First-principles data

gas-phase dissociative electron attachment e⁻ + MnCp(CO)(PF3) → Mn(CO)(PF3) + Cp⁻ by PBE0-D3(BJ)//ωB97X-D3(BJ) (remark: not checked against measurements; a ground state's spin is unsure) -> 0 K thermochemical threshold energy 1.87 eV
wurtzite ZnO, Cu-Li pair (Cu_Zn–Li_Zn), charge 0, spin 1, about Cs symmetry, nucleus: Li with 4 O at 1.93 to 2.17 Å, part of the defect, 3.19 Å from the atom with the most spin by HSE06 -> ⁷Li Fermi contact coupling A_iso -0.12 MHz, dipolar HFCC A_dip of ⁷Li (A∥ = A_iso + 2A_dip) 0.88 MHz, nuclear quadrupole coupling constant of lithium-7 -0.15 MHz, spin-up minus spin-down electron count in the atom's Voronoi cell 0.003 electrons
unsupported 6-cation-layer Hf₀.₅Zr₀.₅O₂ (100) slab cleaved from the antipolar Pbca phase, indices defined for lattice constants 10.0, 5.2, 5.1 Å, hafnium and zirconium occupying alternate planes, double-sided adsorption with 2 NH₃ per side in a 27 Å² cell by r²SCAN+rVV10 (remark: not checked against measurements) -> mean QTAIM charge of the cations in cation plane 1 from the surface (top and bottom averaged) 2.61 e, mean QTAIM charge of the cations in cation plane 2 from the surface (top and bottom averaged) 2.66 e, mean QTAIM charge of the cations in cation plane 3 from the surface (top and bottom averaged) 2.67 e
reaction Ru(Me-amd)2(CO)2* → Ru(Me-amd)2(CO)* + CO* on Ru(0001) precovered with 1.3 Me-amd per nm², 1.59 nm² cell, Me-amd: N,N'-dimethylacetamidinate by r²SCAN+rVV10//rev-vdW-DF2 (remark: the same calculation in rev-vdW-DF2 missed its lab check on clean surfaces' barriers; the search may have missed a lower arrangement of the layer) -> intrinsic activation energy of the surface step, from the adsorbed reactant 0.25 eV, energy of the activated complex relative to the reactant in the gas phase -4.72 eV
Nb in Im3̄m, freestanding (110) thin film (t = 1.17 nm), slab of 5 atomic layers, ordered N adlayer (6.4 atoms/nm²) on the top surface by r2SCAN (remark: this method missed its lab check on elements' work functions; magnetic here, unlike the bulk, perhaps spuriously) -> WF (avg. of top and bottom faces) 4.55 eV
Cu substituting for Ti at the Σ3 (112)[1-10] symmetric tilt grain boundary in rock-salt TiN, Ti substitutional site, 1.2 Å off the boundary plane, 1 solute/0.88 nm² by r2SCAN (remark: not checked against measurements) -> energy change on moving the solute from a substitutional site in bulk TiN to the segregation site -0.89 eV
SiMe3(NHSiMe3) adsorbed on GaN(0001), with NH2 on three in four of the top Ga atoms and NH3 on the rest, molecularly adsorbed at 0.95 per nm² by r²SCAN+rVV10 (remark: the slab has an unscreened polarization field) -> net Bader charge of the adsorbate -0.03 e, adsorption-induced vacuum level shift 0.20 eV
extra W atom in phosphosilicate glass with one P to eight Si, charge q = +2, E_F − E_VBM = E_g/2, mean of the per-cell minimum-energy sites by r²SCAN+rVV10 on r²SCAN geometries (remark: not checked against measurements; the glass is a bond-switching model) -> formation energy in the W-rich limit (bulk W reference) 5.55 eV, solution energy referenced to the isolated W atom -2.80 eV
a 4-layer stack of GaS in AbbA CaaC AbbA BaaB stacking, sites lettered from the bottom, anions in capitals by HSE06 on r²SCAN+rVV10 geometries (remark: not checked against measurements) -> valence-band maximum (VBM) at Γ vs. vacuum above the slab -6.275 eV, share of the VBM partial charge density in layer 1 from the bottom 14 %, share of the VBM partial charge density in layer 2 from the bottom 38 %, share of the VBM partial charge density in layer 3 from the bottom 36 %, share of the VBM partial charge density in layer 4 from the bottom 12 %, E_CBM(M) − E_vac (top side) -3.723 eV
β-Si₃N₄(0001) (6.0 OH/nm², 6.0 NH/nm²) after uptake of 5.3 HF/nm², in-plane supercell area: 1.50 nm2 by r²SCAN+rVV10 (remark: a rebuilt layer, which a real surface needn't reach; the starting surface has a lower form) -> avg. Bader partial charge, added H on 1 N 0.41 e, mean H-N bond length for added H bonded to 1 N 1.013 Å
the aqueous cleavage of the Ti-O bond of Ti(OH)3-OTi(OH)3 (a cluster model of TiO2) by HF2⁻, 3 further explicit waters, etchant at 1 mol/L, a path on which the metal first binds the new group by LC-ωPBE-D3(BJ)/SMD//B3LYP-D4 (remark: this method missed its lab check; includes the metal's uptake of water; the metal may hold too few waters; forms with a further bridge, which can be much lower, were left out) -> Gibbs free energy change from the separated reactants to the product complex at 25 °C -15.8 kJ mol⁻¹
(CH₃)₂NNH₂* → CH₃N(CH₂)NH₂* + H* on Rh(111) precovered with 3.0 CH₂CHCH₂/nm², periodic surface cell of 1.01 square nanometres by RPBE//rev-vdW-DF2 (remark: the barrier may be too high, as the path starts above the reactants' lowest state; the layer rearranges into a higher form than its reference, and a lower one may exist; any barrier to entering the layer is left out) -> energy of the activated complex relative to the reactant in the gas phase 2.12 eV
heavily Tl-doped Si₃Ge (P-4m2) with 3.12% substitution on the Ge sublattice (3.8×10²⁰ cm⁻³), ordered alloy phase, periodic dopants in the neutral charge state, lattice vectors of the r2SCAN-relaxed undoped host by r2SCAN (remark: the same calculation in HSE06 missed its lab check) -> spin-orbit-induced change in the Drude effective mass of the dopant-free host with the same number of holes in rigid bands 8 %
reaction of H₂O₂ with MoO₂(OH)–OMoO₂OH (model compound for MoO₃) in water that cleaves the Mo–O linkage but not the reagent's O–O bond, 3 additional explicit water molecules, 1 M etchant, pathway in which the metal first binds the incoming group by r²SCAN-D4/SMD//B3LYP-D4 (remark: this method missed its lab check; includes the metal's uptake of water; the metal may hold too few waters; forms with a further bridge, which can be much lower, were left out) -> Gibbs free energy of the third intermediate (bond intact, new non-water ligand on the metal) relative to the separated reactants at 25 °C -11.0 kJ mol⁻¹, ΔG_TS4 relative to the sum of the isolated reactants (Mo-O scission, T = 25 °C) 16.2 kJ mol⁻¹, Gibbs free energy change from the separated reactants to the product complex at 25 °C -12.1 kJ mol⁻¹
Q³ α-cristobalite SiO₂(101) surface (4.9 SiOH nm⁻²), band of the Hf-Cl stretch of Cl bonded to Hf (mixed with the motion of the slab's own bonds; 3 modes per cell) at the reacting site after the step Al-O-H* + HfCl4 → Al-O-HfCl3* + HCl (earlier: AlMe3 monomer binds at O-H and loses Me as CH4, then H2O replaces the grafted group's Me with OH, releasing CH4 (twice)), slab model with a cell area of 1.6 nm² by r²SCAN+rVV10 (remark: such values missed their lab check in r2SCAN+rVV10; the product may have lower forms; less sure, as it couples to atoms that were held) -> ω_harm (intensity-weighted mean) 362 cm-1, vibrational wavenumber in the harmonic approximation with hydrogen exchanged for deuterium 365 cm-1
monoclinic ZrO₂, Mo-on-Zr substitution, charge +1, spin 1/2, about C1 symmetry, nucleus: Mo with 7 O at 1.88 to 2.31 Å, part of the defect and with the most spin by HSE06 (remark: transition-metal guests' couplings missed their lab check; the orbital term is left out, and may be large) -> a_iso for molybdenum-95 85.7 MHz, anisotropic ⁹⁵Mo hyperfine constant b (A∥ = a + 2b) -35.1 MHz